Boltzmann equation in r2SCAN+rVV10 gives K2ThS3 (C2/m) a fractional contribution of intermode tunnelling to κph at T = 300 K from the phonon Boltzmann equation in r2SCAN of 6.94 %, a ratio of maximum to minimum directional lattice thermal conductivity at 300 K from the Boltzmann transport equation with the r2SCAN functional of 1.75, a 300 K lattice thermal conductivity (LTC) in the lowest-κ direction from r2SCAN Boltzmann transport calculations of 1.52 W/m-K, a mean relative spectral width of the phonon modes at 300 K from Boltzmann transport theory at the r²SCAN level of 2.04 % and a directionally averaged lattice thermal conductivity κL at 300 K from the r2SCAN phonon BTE of 2.11 W/m-K.

HSE06 predicts that Ag2O6Sr3 (#139) has a heat of formation of -1.37 eV per atom.

r2SCAN gives the beta-tantalum heminitride (21-31) surface a surface energy σ of 2.82 J/m2.

r2SCAN gives the (001) surface of CrB-type HfAl (Cmcm) an electron work function of 3.94 eV.

HSE06 gives Al5NaO12Ti2 (#32) a heat of formation of -3.05 eV per atom.

r2SCAN gives PdSc4Zn3 (#229) a magnetization M of 0.00 μB per atom.

Boltzmann equation in r2SCAN predicts that CuPt-ordered GaAlAs2 (R3m) has a fractional contribution of intermode tunnelling to κph at T = 300 K from the phonon Boltzmann equation in r2SCAN of 0.16 %, a ratio of maximum to minimum directional lattice thermal conductivity at 300 K from the Boltzmann transport equation with the r2SCAN functional of 1.18, a 300 K lattice thermal conductivity (LTC) in the lowest-κ direction from r2SCAN Boltzmann transport calculations of 39.25 W/m-K, a mean relative spectral width of the phonon modes at 300 K from Boltzmann transport theory at the r²SCAN level of 0.31 % and a directionally averaged lattice thermal conductivity κL at 300 K from the r2SCAN phonon BTE of 43.91 W/m-K. As measured, Al0.5Ga0.5As (alloy, F-43m) has a thermal conductivity of 11 W/(m K) (alloy).

r2SCAN gives AsTl (#216) a magnetization M of 0.00 μB per atom.

r2SCAN predicts that CdN2Zr (#156) has a density of 6.92 g/cm3, a signed distance to the hull of all other phases (positive above) of 133 meV per atom and a cohesive energy of the solid of 5.01 eV per atom.

r2SCAN gives the Hf3MoZn2 (11-20) surface (#164) a surface energy σ of 2.03 J/m2.

an independent-particle absorption spectrum (r2SCAN, shifted to HSE06's gap) predicts that Al2GaSb3 (#9) (gap: HSE06, wavelength: 1550, thickness: 500) has a computed absorption onset offset E_onset − Eg of 0.27 eV, an index of refraction at 1550 nm of 3.37 and a Δn at 1550 nm of 0.006.

r2SCAN gives Cu3O12V4 (#204) a density of 5.28 g/cm3, a signed distance to the hull of all other phases (positive above) of 52 meV per atom, a cohesive energy of the solid of 5.36 eV per atom and a total DOS at the Fermi energy of 0.22 per eV per atom.

r2SCAN gives CoPd2 (Immm) a V/N of 13.9 Å^3/atom.

phonons alone in PBEsol, at 300 K gives Co2Ge2Ho (#139) an electronic mean free path ℓ at T = 300 K of 8.8 nm.

r2SCAN predicts that CsCl-type MoTa has a magnetization M of 0.00 μB per atom.

r2SCAN gives Cd2InNi3 (#191) a computed VBM–CBM gap of 0.00 eV.

r2SCAN+rVV10 gives Ga4Te (I4/m) a magnetization M of 0.00 μB per atom.

r2SCAN gives Er2S6Sc3 (#12) a V/N of 20.3 Å^3/atom.

r2SCAN gives Se4SnZr (#10) a V/N of 27.6 Å^3/atom.

r2SCAN+rVV10 predicts that Cs2SnSe3 (C2/m) has a density of 4.38 g/cm3, a signed distance to the hull of all other phases (positive above) of -29 meV per atom and a cohesive energy of the solid of 3.30 eV per atom.

r2SCAN predicts that EuK3O8V2 (#11) has a heat of formation of -2.68 eV per atom.

HSE06 gives CoSb2-type rhodium diphosphide a valence-band DOS effective mass md* from HSE06 of 0.98 m0, a Nv*K* for holes (HSE06) of 4.5, a minimum effective mass of holes over all directions at the HSE06 level of 0.27 m0, a HSE06-calculated hole mass mh along the highest-mass direction of 0.79 m0, a min[E_VB1(k) − E_VB2(k)] for the top two valence bands near the VBM (HSE06) of 0.02 eV and an assured HSE06 complexity factor for holes of 2.3.

r2SCAN predicts that the BaNb7O9 (001) surface (#123) has a surface energy σ of 1.10 J/m2.

HSE06, with r2SCAN's spin-orbit correction gives Li8GeO6 (P63cm) a computed band gap energy Eg of the photodiode material of 5.49 eV.